Co4GeSi3 (R3), at 4 GPa; r2SCAN meta-GGA; V/N: 10.7 A^3/atom
trigonal ordered Hg0.5Zn0.5Se (P3m1), at 3 GPa; DFT (PBEsol); V/N: 24.4 A^3/atom